DFT (LDA) run on Au4Si (001) (C2221), slab thickness = 3.9 Å finished: density of electronic states g(E) within roughly 0.2 eV on either side of the Fermi level = 0.287 states/eV per atom